{"compound": "F-terminated α-Al2O3(0001) (15.3 F/nm²)", "system": "ligand transfer F* + BI3 → I* + BFI2, which hands I to a top Al atom (originally bonded to 3 O and 3 F), 1.37 nm² cell", "method": "r²SCAN+rVV10", "remark": "a surface atom is also pulled from its site; the product has a lower form", "bond length of the newly formed I–Al bond in the product state [Å]": 2.42}